First-principles data

gaseous WO2(OH), name: hydroxodioxotungsten | ωB97M-V//ωB97X-D3(BJ) | W 5d AO contribution to the ionized MO (vertical ionization): 54 % | W 6s AO contribution to the ionized MO (vertical ionization): 30 % | O 2p AO contribution to the ionized MO (vertical ionization): 12 % | fraction of the vertically ionized orbital outside the occupied free-atom shells: 4 % | r.m.s. radius of the orbital that loses an electron on vertical ionisation: 1.4 Å
amorphous InGaZnO4, In atom (bonded to 5 O; 3.97 Å from the defect) at interstitial H (charge -1; as a hydroxyl; nearest metals Ga at 2.4 Å, Ga at 2.4 Å, Zn at 2.6 Å, Zn at 3.1 Å and Zn at 3.1 Å) | LAK on r²SCAN geometries (remark: such values missed their lab check, which had only other elements; a learned potential made the glass; metals trap two of the electrons, and in HSE06 such forms are almost never as stable as charge +1; includes a lasting rearrangement of the glass) | QCC C_Q for In-115: 159 MHz
clean molybdenum (110) surface, reaction Ti(NMe2)4 → C8H23N4Ti* + H* (by C-H scission; Ti(NMe2)4 = tetrakis(dimethylamido)titanium), 1.12 nm² cell, gas at 10 Pa | transition-state theory on optB88-vdW//r²SCAN+rVV10 (remark: r2SCAN+rVV10 missed its lab check on sticking probabilities) | common logarithm of the net per-site reaction rate in s⁻¹ at 150 °C, competition from other reactions ignored: 4.2 | common logarithm of the net per-site reaction rate in s⁻¹ at 250 °C, competition from other reactions ignored: 4.2 | common logarithm of the net per-site reaction rate in s⁻¹ at 350 °C, competition from other reactions ignored: 4.1 | common logarithm of the net per-site reaction rate in s⁻¹ at 450 °C, competition from other reactions ignored: 4.1
gas-phase dissociative electron attachment e⁻ + ZrCl(NMe2) → ZrCl + NMe2⁻ | B2GP-PLYP-D3(BJ)//ωB97X-D3(BJ) (remark: not checked against measurements; a ground state's spin is unsure) | 0 K thermochemical threshold energy: 3.72 eV
heavily doped Ge (Fd-3m) with Bi substituting for 0.781% of the host atoms (3.4×10²⁰ cm⁻³), periodic array of neutral dopants, at the undoped r2SCAN lattice, no spin-orbit coupling, conduction band edge taken at L | r2SCAN (remark: not checked against measurements) | Γ-valley energy relative to the conduction band minimum in the undoped host: -0.062 eV | conduction valley shift (E_Γ − E_c)_doped − (E_Γ − E_c)_undoped: 0.012 eV | energy of the conduction-band valley 0.81 of the way from the zone centre to X in the undoped crystal, measured from the conduction-band edge: 0.346 eV | change from undoped to doped in the band-edge-referenced energy of the conduction valley 0.81 of the way from the zone centre to X: 0.000 eV
1L-MoS2 after adsorption of 8.6 O/nm², 1.40 nm² cell | r²SCAN+rVV10 (remark: a rebuilt layer, which a real surface needn't reach; from a provisional projection) | mean O-S ICOHP for added O bonded to 1 S: -14.27 eV | mean O-S bond order (ICOBI) for added O bonded to 1 S: 1.32
a-In–Ga–Zn–O with cation ratio In:Ga:Zn = 3:1:2, Zn atom (bonded to 4 O; 3.59 Å from the defect) at an O vacancy holding two H (charge 0; as two H on metals; the missing O was bonded to 4 In; nearest metals In at 1.9 Å, In at 2.2 Å, In at 2.4 Å, In at 2.4 Å and Ga at 3.4 Å) | r2SCAN (remark: such values missed their lab check; a learned potential made the glass) | ⁶⁷Zn quadrupole coupling constant (C_Q): -26.4 MHz | quadrupolar asymmetry: 0.11
otherwise hydrogen-covered 4H-SiC(0001), reaction CH3* → CH2* + H* (decomposition of an adsorbed fragment; the group's H moves to a surface Si atom that is two bonds from its site) at two neighbouring top atoms (Si-CH3 and bare Si), 0.98 nm² cell | ωB97M-V//r²SCAN+rVV10 with a CCSD(T) cluster correction (remark: not checked against measurements) | reaction energy (ΔE_rxn): 0.52 eV
NH2/NH-terminated amorphous Si3N4 (4.3 NH2/nm², 4.3 NH/nm²), HfI4 adsorbed on a full inhibitor layer of acetylacetone (enol) (bound by Hacac + NH2* → C5H7O2* + NH3; 3.4 per nm²), 1.16 nm² cell | r²SCAN+rVV10 (remark: not checked against measurements; one patch of a glass that a learned potential made; the slab has a lower form) | adsorption energy for molecular (undissociated) adsorption, negative if favourable: -1.54 eV
the reaction CH2CN* → CHCN* + H* on W(110) | RPBE//rev-vdW-DF2 (remark: not checked against measurements) | ΔE_rxn (species adsorbed separately): -0.13 eV
N(Si)2(Al) dangling-bond defect near the interfaces of Si3N4 with the polar faces of Al0.25Ga0.75N, 1.2 Å into the amorphous Si3N4 from interface 1, the metal face, (0001), of Al0.25Ga0.75N against Si3N4, total charge +1, reaction: N-H + H on an anion → bare N + H2 | HSE06 + transition-state theory with a kT/h prefactor (remark: one path at one site in one model; an end point may not be fully relaxed; more than one step, with one saddle converged; a lower spin state wasn't relaxed; not checked against measurements) | log₁₀ of the forward reaction rate (s⁻¹) including zero-point energy at 125 °C: -47.2 | log₁₀ of the forward reaction rate (s⁻¹) including zero-point energy at 400 °C: -22.4
α-cristobalite SiO2(101) with 4.9 single silanols per nm², band of the bend of HfH bonded to five C, N and O (mixed with the torsion of OH bonded to Si; one mode per cell) at the reacting site after the step O-Hf(C5H5)(NMe2)2* → O-HfH(C5H5)(NMe2)* + MeN=CH2 (earlier: HfCp(NMe2)3 binds at O-H and loses NMe2 as HNMe2), 1.6 nm² cell | r²SCAN+rVV10 (remark: such values missed their lab check in r2SCAN+rVV10; the product may have lower forms) | harmonic normal-mode frequency: 764 cm^-1 | harmonic freq. (deuterated, H → D): 545 cm^-1
adsorbed CHNH on Si-terminated tetragonal MoSi2(112) | rev-vdW-DF2 (remark: this method missed its lab check) | E_form (ref. CH4(g), NH3(g), H2(g)): 1.48 eV
surface-bound I2 on silicon-terminated NbSi2(10-12) | rev-vdW-DF2 (remark: this method missed its lab check; some starts fell apart, so it may be short-lived) | ΔE_ads (negative for stable adsorption): -0.74 eV | E_f (vs. HI(g), H2(g)): -0.72 eV
a free-standing (11-20) film of 6 cation layers cut from α (corundum, R-3c) Al2O3, indexed on a 4.8 × 4.8 × 13.0 Å cell, with 2 H2O taken up on each face per 36 Å² cell | r²SCAN+rVV10 (remark: not checked against measurements) | distance between cation planes 1 and 2, counting inward from the surface (average of top and bottom faces): 2.391 Å | distance between cation planes 2 and 3, counting inward from the surface (average of top and bottom faces): 2.374 Å | distance between cation planes 3 and 4, counting inward from the surface (average of top and bottom faces): 2.375 Å
wurtzite AlN (P63mc), B on Al's site, charge +1, spin 1/2, about Cs symmetry, nucleus: Al with 4 N at 1.86 to 1.88 Å, 1.88 Å from the atom with the most spin, mean of 2 alike | PBEsol on HSE06 geometries (remark: the isotropic part lacks core polarization) | isotropic component of the aluminum-27 hyperfine interaction: -23.8 MHz | axial part b of the aluminum-27 hyperfine interaction (A∥ = A_iso + 2b): 0.94 MHz
amorphous Ga-Zn-O with Ga:Zn = 1:2, O atom (bonded to 2 Ga and 2 Zn; 3.55 Å from the defect) at an O vacancy (charge +2; the missing O was bonded to 1 Ga and 3 Zn; nearest metals Ga at 2.1 Å, Zn at 2.2 Å, Zn at 2.4 Å, Zn at 3.1 Å and Zn at 3.1 Å) | HSE06 on r²SCAN geometries (remark: such values missed their lab check; a learned potential made the glass) | oxygen-17 quadrupolar coupling C_Q: -2.19 MHz
the gas-phase dissociation VOF⁻ → VO⁻ + F | ωB97M-V//ωB97X-D3(BJ) (remark: not checked against measurements) | energy of dissociation at 0 K: 6.15 eV
ZrO2:Cr (Pca2₁, 12.5% cation-site substitution, 3.12% of O sites vacant for charge balance), stress-free, one quasi-random Zr28Cr4O62 cell, uniform polarization reversal through the tetragonal structure | r²SCAN+rVV10 (remark: the tetragonal structure is distorted) | cell volume per cation at the saddle point: 33.54 Å^3 | computed band-gap energy (at the transition state): 2.18 eV
a-GeO2, reaction Ge-O + H2O → Ge-OH + H-O of one molecule with one Ge-O bond, at one 1.75 Å bond picked as typical, with the attacked Ge bonded to 4 O, and the leaving O to 2 Ge at an angle of 122° to the bond | PBE0-D3(BJ) on r²SCAN+rVV10 geometries (remark: not checked against measurements; a learned potential made the glass; other bonds change too) | ΔE(free molecule + empty glass → pre-reaction complex): -0.41 eV
hydroxylated monoclinic ZrO2(-111), with 4.5 bridging OH per nm², reaction O-H* + Ru(tmm)(CO)3 → O-Ru(CO)3(tmm·H)* (Ru(tmm)(CO)3 = tricarbonyl(trimethylenemethane)ruthenium) at a full inhibitor layer of butanal (bound by butanal + H* → C4H9O*; 3.0 per nm²), 1.33 nm² cell | ωB97M-V//r²SCAN+rVV10 (remark: not checked against measurements; from a constrained structure, not a true saddle; the true top may be higher) | E_TS relative to the separated reactants: 1.09 eV | E_a from the adsorbed state: 1.76 eV | change in transition-state energy on inhibition, inhibited minus uninhibited, most favourable site on each surface: 0.64 eV
amorphous In-Zn oxide (In:Zn = 5:1), O atom (bonded to 4 In; 2.92 Å from the defect) at interstitial H (charge -1; as H on metal; nearest metals In at 2.0 Å, In at 2.0 Å, In at 2.7 Å, In at 3.1 Å and In at 3.2 Å) | r2SCAN (remark: not checked against measurements; a learned potential made the glass; usually not the lowest form at this charge; includes a lasting rearrangement of the glass; without the cell's charged background, about 0.2 eV higher per unit of positive charge; with the core hole its sign may differ) | initial-state O 1s core-level binding energy shift relative to the O average in the defect-free film: 0.29 eV | initial-state O 1s core-level binding energy shift relative to the same atom in the defect-free structure: 0.06 eV
In9Ni13 (#12), r2SCAN structure, axes b < c < a | LAK | v_F (Fermi-surface average): 3.31 ×10⁵ m/s
dissociation of adsorbed CH3CHC into adsorbed CH2CHC and an adsorbed H atom on Si-terminated PtSi(011) (axes b < a < c) | harmonic transition-state theory on RPBE//rev-vdW-DF2 | log10(k_rev/s⁻¹) at 300 °C, per site at unit coverages: 1.1
gas-phase reaction WOBr2 → WOBr + Br | CCSD(T)//PBE0-D3(BJ) (remark: not checked against measurements; a ground state's spin is unsure) | molar reaction enthalpy at 298 K: 384.8 kJ/mol
hydroxylated m-HfO2(-111) with terminal and bridging OH coverages of 2.3 and 2.3 nm⁻², C atom (bonded to H, C and S; one of 2 alike) of intact adsorbed thiophene, coverage 0.76 per nm² | PBEsol ΔSCF on r²SCAN+rVV10 geometries (remark: not checked against measurements) | core-level C 1s binding-energy shift (relative to C bonded to H, C and S in gaseous thiophene): -0.73 eV
polar o-phase of Hf0.5Zr0.5O2 (space group Pca2_1) doped with W at 6.25% of cation sites and charge-balanced by vacancies on 3.12% of cation sites, stress-free, one quasi-random Zr15Hf14W2O64 cell, uniform polarization reversal with the polar and spacer layers swapping roles | PBEsol (remark: not checked against measurements) | total energy change on polarization reversal with the dopant configuration frozen: 9.0 meV per formula unit | switched charge density along c divided by two (P_s): 56.7 μC cm⁻²
PdSi (#62), stoichiometric crystal | RPBE + transition-state theory with r²SCAN vibrations (remark: the same calculation in r2SCAN missed its lab check on diffusion in compounds; a lower path may exist) | activation energy for net-transport (not tracer) diffusion of Pd along the a axis at 300 °C: 2.18 eV | log10 D_Pd (cm²/s) at 100 °C, ∥ a, net transport, not tracer: -31.4 | log10 D_Pd (cm²/s) at 300 °C, ∥ a, net transport, not tracer: -21.1 | log10 D_Pd (cm²/s) at 400 °C, ∥ a, net transport, not tracer: -18.2
gas-phase ion-pair formation e⁻ + InMe3(NHMe2) → InMe3⁻ + HNMe2⁺ + e⁻ | B2GP-PLYP-D3(BJ)//ωB97X-D3(BJ) (remark: not checked against measurements) | 0 K thermochemical threshold energy: 8.81 eV
thermal ALD of Rh on Rh(111) using sequential pulses of Rh(acac)3, NH3 and H2, doses: 10 Pa for 2 s then 100 Pa for 10 s then 100 Pa for 10 s, with 5 s purges, acac: acetylacetonate | a mean-field microkinetic model on optB88-vdW//rev-vdW-DF2 (worse than guessing on published processes) (remark: this model missed its lab check; the model has no sink for the precursor's carbon, so any that stays limits growth; self-limited growth) | net Rh gain per ALD cycle at a substrate temperature of 200 °C: 0.81 atoms/nm² | net Rh gain per ALD cycle at a substrate temperature of 300 °C: 0.78 atoms/nm² | net Rh gain per ALD cycle at a substrate temperature of 400 °C: 0.74 atoms/nm²
HF2⁻ attack on SiH2(OH)–OSiH3 (molecular model of HSQ) in water with cleavage of the Si–O bond, 3 further explicit waters, etchant at 1 mol/L, associative path | ωB97M-V/SMD//B3LYP-D4 (remark: this method missed its lab check) | maximum Gibbs energy rise from the reactants or any minimum to a later transition state at 25 °C: 41.4 kJ/mol | base-10 logarithm of the per-bond Eyring rate in s⁻¹ at 25 °C and an etchant concentration of 1 mol L⁻¹: 5.5 | log10 k_Eyring (second order, per bond, k in L mol⁻¹ s⁻¹, dilute limit, 25 °C): 5.5
a-In–Ga–Zn–O with cation ratio In:Ga:Zn = 1:3:2, O atom (neighbours Ga at 1.85 Å (which has 4 O), Ga at 1.87 Å (4 O), Zn at 2.14 Å (3 O), Zn at 2.31 Å (4 O); 2.53 Å from the defect) at an O vacancy (charge 0; the missing O was bonded to 1 Ga and 3 Zn; nearest metals Zn at 1.4 Å, Ga at 1.6 Å, Zn at 2.0 Å, Zn at 2.0 Å and Ga at 3.1 Å) | r²SCAN with half a core hole (remark: such values missed their lab check; a learned potential made the glass) | O K-edge NEXAFS onset shift referenced to the same atom without the defect: 0.15 eV | change in oxygen K-edge X-ray absorption centroid energy from that of the same atom without the defect: -0.19 eV